First-principles data

compound & space group & case & method & remark & result \\
\hline
reaction of SiH$_2$(OH)-SiH$_3$ with H$_2$O$_2$/HCl in water (Si-Si bond oxidation, silicon cluster model) & - & +3 explicit H2O, [preassociated etchant] = 1 M, stepwise oxidation & ωB97M-V/SMD//B3LYP-D4 & this method missed its lab check & Gibbs energy of the reactant complex relative to the separated reactants (25 °C) 19.9 kJ/mol; Gibbs energy of the first transition state relative to the separated reactants (Si-O forms and H transfer, 25 °C) 36.5 kJ/mol; Gibbs energy of the first intermediate relative to the separated reactants (adduct, 25 °C) 35.3 kJ/mol; Gibbs energy of the second intermediate relative to the separated reactants (adduct, 25 °C) 41.5 kJ/mol; Gibbs energy of the third transition state relative to the separated reactants (2 Si-O bonds form, Si-Si breaks, O-O breaks and H transfer, 25 °C) 93.2 kJ/mol; Gibbs energy of the product complex relative to the separated reactants (25 °C) -531.0 kJ/mol \\
amorphous gallium-zinc oxide (1:1 Ga:Zn) & - & Zn atom (bonded to 3 O and 1 H; to 4 O without the defect; 1.95 Å from the defect) at an O vacancy holding two H (charge +2; as one H on metal and a hydroxyl; the missing O was bonded to 2 Ga and 1 Zn; nearest metals Ga at 1.8 Å, Zn at 2.2 Å, Ga at 2.9 Å, Zn at 3.1 Å and Ga at 3.2 Å) & HSE06 on r2SCAN geometries & such values missed their lab check; a learned potential made the glass & quadrupole coupling C_Q of ⁶⁷Zn 38.1 MHz \\
zinc-blende GaAs & - & vacancy–gallium complex (V$_{As}$–Ga$_{As}$), spin magnetic moments of 1 and 0 μB in charge states -2 and -3, respectively, metastable in charge state -2 & DD-r2SCAN & one charge is never the lowest (negative U); the same atoms are lower as another defect; such barriers missed their lab check, and real ones can be far lower & classical capture barrier from the configuration-coordinate curves (electron capture at charge -2) 0.03 eV; Marcus capture barrier (electron capture at charge -2) 0.06 eV \\
4H-SiC(0001), with one OH on each top Si atom & - & reaction O-H* + SiH3(NiPr2) → O-SiH3* + HNiPr2 (first ligand exchange), 0.98 nm² cell & transition-state theory on rev-vdW-DF2//r2SCAN+rVV10 & r2SCAN+rVV10 missed its lab check on barriers; a higher saddle may lie on the way; a lower path may exist; on the hexagonally stacked one of this polytype's two terraces & log10 of the rate constant of crossing the barrier in s⁻¹ (from the adsorbed state, 100 °C) 5.4; log10 of the rate constant of crossing the barrier in s⁻¹ (from the adsorbed state, 200 °C) 6.9; log10 of the rate constant of crossing the barrier in s⁻¹ (from the adsorbed state, 300 °C) 7.8; log10 of the rate constant of crossing the barrier in s⁻¹ (from the adsorbed state, 400 °C) 8.5 \\
a single Ru adatom at a close-packed step of Pt(100) & - & - & transition-state theory on PBEsol with r2SCAN+rVV10's prefactor & the same calculation in r2SCAN+rVV10 missed its lab check on barriers & rate per path of descending the step by a hop (25 °C) 1e-12 s⁻¹; rate per path of descending the step by a hop (100 °C) 8.6e-08 s⁻¹; rate per path of descending the step by a hop (250 °C) 0.035 s⁻¹; rate per path of descending the step by a hop (400 °C) 44 s⁻¹ \\
EtOH adsorbed on α-quartz SiO2(10-10) with 7.6 vicinal silanols per nm² & - & coverage 0.76 per nm², intact & r2SCAN+rVV10 & - & deformation energy of the surface 0.26 eV; deformation energy of the adsorbate 0.02 eV; interaction energy of the deformed adsorbate and surface -1.10 eV; nonlocal dispersion term of the adsorption energy -0.20 eV \\
cubic diamond (C) & - & beryllium–aluminum complex (Be$_{C}$–Al$_{C}$), charge +1, spin 1, about C3v symmetry, nucleus: C with 4 C at 1.53 to 1.54 Å, 2.42 Å from the atom with the most spin, mean of 6 alike & DFT-HSE06 & - & isotropic ¹³C hyperfine coupling a 7.24 MHz; axial ¹³C hyperfine coupling b (A∥ = a + 2b) 2.42 MHz; net spin on the atom (in its Voronoi cell) 0.033 electrons; net s spin on the atom (in its PAW sphere) 0.003 electrons; net p spin on the atom (in its PAW sphere) 0.024 electrons \\
an O vacancy in amorphous Sn-Zn oxide (Sn:Zn = 1:2) & - & mean over sites, Fermi level at the conduction band minimum, against ½O2 & DFT-r2SCAN & a learned potential made the glass; not checked against measurements & formation energy (charge +2) 2.98 eV \\
interstitial hydrogen in amorphous indium gallium tin oxide (In:Ga:Sn = 4:1:1) & - & 155-atom supercell, sample 6 & r2SCAN + transition-state theory & a learned potential made the glass; the activation energy is too high, to judge by measurements on In-Ga-Zn oxides & log10 of the defect's diffusivity in cm²/s (charge +1, at 100 °C) -20.0; log10 of the defect's diffusivity in cm²/s (charge +1, at 200 °C) -16.0; log10 of the defect's diffusivity in cm²/s (charge +1, at 300 °C) -13.4; log10 of the defect's diffusivity in cm²/s (charge +1, at 400 °C) -11.6 \\
silylation channel of the gas-phase MoOCl$_3$ + Si$_2$Cl$_6$ reaction leading to MoO(SiCl$_3$)Cl$_2$ + SiCl$_4$ & - & - & PW6B95-D3(BJ)//ωB97X-D3(BJ) & not checked against measurements & activation enthalpy at 298 K (from separated reactants, doublet path) 143.6 kJ/mol \\
clean rutile TiO$_2$(110) slab & - & ordered monolayer of the alcohol C12H26O (R-OH → RO* + H*, R = dodecyl, H* on a surface anion) & BEEF-vdW on rev-vdW-DF2 geometries & not checked against measurements; sensitive to the slab's thickness; a small difference, which magnifies errors; at one density or more, not every molecule is bonded to the surface; at one density or more, protons moved, so the layer isn't quite the equation's product & reaction energy per added molecule (on going from 3.49 to 5.23 per nm², negative if favourable) -1.0 eV \\
rutile SnO$_2$ & P4$_2$/mnm & palladium at the tin position (Pd$_{Sn}$), charge +1, spin 1/2, about C2v symmetry, nucleus: Pd with 6 O at 1.95 to 2.00 Å, part of the defect, 1.95 Å from the atom with the most spin & PBEsol on HSE06 geometries & transition-metal guests' couplings missed their lab check; the orbital term is left out, and may be large & axial ¹⁰⁵Pd hyperfine coupling b (A∥ = a + 2b) 15.2 MHz \\